Simulation summary

Be<sub>5</sub>Si<sub>2</sub>N<sub>6</sub> in Cm by HSE06 -> computed minimum vertical gap between the valence and conduction bands 6.04 eV, mass per unit volume 3.07 g/cm3, energy relative to competing phases 42 meV atom⁻¹
Dy<sub>4</sub>Mg<sub>2</sub>HfZrO<sub>12</sub> in P-1 by HSE06 (remark: 4f levels left out) -> computed minimum vertical gap between the valence and conduction bands 6.45 eV
Tl<sub>4</sub>BaSe<sub>7</sub> in Pmn2<sub>1</sub> by HSE06 -> computed minimum vertical gap between the valence and conduction bands 1.02 eV, computed band gap including spin-orbit coupling 0.96 eV
NaInSe<sub>2</sub> in R-3m by HSE06 -> computed minimum vertical gap between the valence and conduction bands 2.12 eV
Ba<sub>2</sub>SbF<sub>7</sub> in P2<sub>1</sub>/c by HSE06 -> computed minimum vertical gap between the valence and conduction bands 5.81 eV
(NOF2)(BF4) in P1 by HSE06 -> computed minimum vertical gap between the valence and conduction bands 3.91 eV
PtSbAs in Pca2<sub>1</sub> by HSE06 -> computed minimum vertical gap between the valence and conduction bands 0.82 eV, mass per unit volume 10.78 g/cm3, energy relative to competing phases 25 meV atom⁻¹
HgGe<sub>5</sub>Si<sub>2</sub>SbAs in C2 by HSE06 -> computed minimum vertical gap between the valence and conduction bands 1.37 eV